Computed values

[EAM (force field)] Fe4Pd (R-3m): lowest optical phonon at the zone centre (negative if imaginary) = 168.6 cm⁻¹
[PET-OMAD-S (machine-learned potential)] ordered TiNbSi1.5Ge0.5 (Pmm2): lowest optical phonon at the zone centre (negative if imaginary) = 51.10 cm⁻¹
[PBE+D3(BJ)] Sb2S3 (R-3m): lowest optical phonon at the zone centre (negative if imaginary) = 55.75 cm⁻¹
[r²SCAN] Ni2LaGe2 (I4/mmm), +1% uniaxial deformation along [001]: lowest optical phonon at the zone centre (negative if imaginary) = 32.17 cm⁻¹